Simulation summary

Formula & Symmetry & Case & Method & Remark & Result \\
\hline
Mo3Al & Pm-3n & Li on Mo's site, rich limits set by the pure elements or spontaneous vacancies, ignoring other compounds & optB86b-vdW on r²SCAN geometries & not checked against measurements & solution energy (Mo-rich, Li from bulk Li) 1.75 eV; solution energy (Al-rich, Li from bulk Li) 1.45 eV \\
BN & F-43m, No. 216 & B self-interstitial (B_i), M_tot = 0 μ_B at q = +1, M_tot = 1 μ_B at q = 0, metastable state at q = 0 & r2SCAN & this method missed its lab check & transition level above valence band (+1/0) 3.81 eV; transition level below conduction band (+1/0) 1.19 eV \\
a-InGaZnO (In:Ga:Zn = 5:1:3) & - & Ga atom (bonded to 4 O; 3.75 Å from the defect) at interstitial H (charge -1; as a hydroxyl; nearest metals Zn at 2.6 Å, Zn at 2.6 Å, In at 2.6 Å, In at 2.6 Å and Ga at 2.7 Å) & LAK on r²SCAN geometries & such values missed their lab check; a learned potential made the glass; metals trap two of the electrons, and in HSE06 such forms are almost never as stable as charge +1; includes a lasting rearrangement of the glass & quadrupole coupling C_Q of ⁷¹Ga 24.3 MHz \\
alpha-Al2O3 & R-3c, No. 167 & interstitial Ni atom (Ni_i), charge +1, spin 1/2, about Ci symmetry, nucleus: Al with 6 O at 1.83 to 1.99 Å, 3.7 Å from the atom with the most spin, mean of 2 alike & DD-PBE0 on HSE06 geometries & - & quadrupole coupling eQVzz/h of ²⁷Al -3.87 MHz; net spin on the atom (in its Voronoi cell) 0.000 electrons \\